Task: estimate the r²SCAN result for Hf₄SnC₂Sb (space group P6̄m2, No. 187).
Answer: permittivity at 633 nm (ε1) -1.8 and permittivity at 633 nm (ε2) 14

Q: What does r2SCAN+U give for Be₃Mn₄Ge₃O₁₂S (space group P4̄3n, No. 218)?
A: The field gradient Vzz (O) is 8.29 ×10²¹ V/m², the field gradient's asymmetry (O) is 0.69, the quadrupole coupling size (O) is 5.13 MHz, the highest NQR line (O) is 1.43 MHz, the field gradient Vzz (S) is 0.115 ×10²¹ V/m² and the field gradient's asymmetry (S) is 0.01.

Q: What does r2SCAN+U give for FrUI₆ (space group C2, No. 5)?
A: The electron density of states mass is 11 m_e, the effective density of conduction states at 300 K is 8.7e+20 per cm³, the distance to the next conduction band of its spin is 0.01 eV, the hole mass is 1.8 m_e, the hole density of states mass is 1.8 m_e and the effective density of valence states at 300 K is 6.3e+19 per cm³.

Task: estimate the r2SCAN+U result for Tl₂Ba₂CuO₆ (space group Cmce, No. 64).
Answer: electrons per atom (filled shells, Tl 6s) 1.0, band centre from the valence band top (filled shells, Tl 6s) -6.81 eV, electrons per atom (filled shells, Tl 6p) 0.7, band centre from the valence band top (filled shells, Tl 6p) -4.34 eV, electrons per atom (filled shells, Ba 5p) 5.9 and band centre from the valence band top (filled shells, Ba 5p) -11.50 eV

Task: estimate the r²SCAN result for YCuZn₁₁ (space group C2/m, No. 12).
Answer: electrons per atom (filled shells, Y 4d) 3.1, band centre from the Fermi level (filled shells, Y 4d) -2.08 eV, electrons per atom (filled shells, Cu 3d) 9.8, band centre from the Fermi level (filled shells, Cu 3d) -3.45 eV, electrons per atom (filled shells, Zn 3d) 10 and band centre from the Fermi level (filled shells, Zn 3d) -7.69 eV

Task: estimate the r²SCAN result for Hf₂TiPd₂Al₅ (space group P4/mbm, No. 127).
Answer: electrons per atom (filled shells, Hf 5d) 3.0, band centre from the Fermi level (filled shells, Hf 5d) -2.62 eV, electrons per atom (filled shells, Ti 3d) 3.0, band centre from the Fermi level (filled shells, Ti 3d) -1.46 eV, electrons per atom (filled shells, Pd 4d) 9.2 and band centre from the Fermi level (filled shells, Pd 4d) -4.87 eV

Q: What does r²SCAN give for MnCoZn4 (space group C2/m)?
A: The electrons per atom (filled shells, Mn 3d) is 5.8, the band centre from the Fermi level (filled shells, Mn 3d) is -3.10 eV, the electrons per atom (filled shells, Co 3d) is 8.0, the band centre from the Fermi level (filled shells, Co 3d) is -2.11 eV, the electrons per atom (filled shells, Zn 3d) is 10 and the band centre from the Fermi level (filled shells, Zn 3d) is -7.81 eV.

Task: estimate the r²SCAN result for ScNiSn (space group P-62m).
Answer: interband ε2 (3 eV) 18 and interband ε2 (5 eV) 8.2

Task: estimate the r2SCAN shifted to the HSE06 gap + SOC result for BaInBi (space group P3m1, No. 156).
Answer: refractive index at long wavelengths 5.30, electronic permittivity 28.0, refractive index at 589 nm 3.68, birefringence at long wavelengths 1.508, birefringence at 589 nm 0.454 and onset of direct absorption at 1 per μm 0.37 eV

Task: estimate the r²SCAN result for orthorhombic MnCoSi (space group Pnma).
Answer: elastic constant (C44) 121 GPa, elastic constant (C55) 99.4 GPa and elastic constant (C66) 110 GPa

Q: What does r²SCAN give for Cu₃GeSe₃S (space group Cm, No. 8)?
A: The reflectance (450 nm) is 23 %, the reflectance (550 nm) is 23 %, the reflectance (633 nm) is 26 % and the reflectance (650 nm) is 26 %.

Task: estimate the r2SCAN+rVV10 result for Li₂USn₃Se₆ (space group C2/m, No. 12).
Answer: distance to the next valence band of its spin 0.44 eV